| crystal | space group | functional | 5p-projected electron count per Sn site in the occupied bands | occupied Sn 5p band center relative to the valence band maximum [eV] | 2p-projected electron count per O site in the occupied bands | occupied O 2p band center relative to the valence band maximum [eV] |
|---|---|---|---|---|---|---|
| monoclinic Mn3Cr3Sn2O16 | Cm | r2SCAN+U | 0.8 | -5.03 | 4.9 | -3.42 |